Calculated properties

HSE gives the (10-10) surface of MgSn5 in P-62m (9.8 Å film) an electron work function of 3.96 eV.
N12 predicts that La$_{2}$CoPtO$_{6}$ in P2$_{1}$/c (remark: doubtful: it includes the strain energy of another functional's geometry) has a formation energy of -2.07 eV/atom.
GGA-PBEsol predicts that a (10-11) slab of Mg$_{2}$Pd$_{3}$Sn$_{3}$ in P6$_{3}$/mcm (d$_{slab}$ = 10.9 Å) has a specific surface energy of 0.84 J/m².
GGA-PBEsol predicts that As substituting for Se (site 1 of 3) in Pb4Sn3S4Se3 in Cm (1 in 9) has an a of 7.217 angstrom, a b lattice parameter of 4.199 angstrom, a unit-cell edge length c of 23.92 angstrom, an avg. dopant–NN distance (6 neighbors) of 2.902 angstrom and a change in cell volume per atom of -0.594 %.
GGA-PBEsol gives Br substituting for O (site 1 of 3) in SiO2 in C2/c (8.33% Br) a cell spin magnetic moment of 1 μ_B and a largest single-site spin moment (m$_{max}$) of 0.140 μ_B.
vdW-DF-cx predicts that a nanosheet of ReMo3TaS10 in Cm (2L) has a computed energy band gap of 0.26 eV.
r²SCAN predicts that Nb substituting for Ta in TaW5Mo3 in P-1 (1 in 4) has a substitution energy of 0.16 eV.
GW (G0W0 from r2SCAN) gives Zn$_\text{Cu}$ (q = 0) in kapellasite (H$_{6}$Cu$_{3}$ZnO$_{6}$Cl$_{2}$) (36-atom host supercell) a computed energy separation between the highest filled and lowest empty states of 3.654 eV.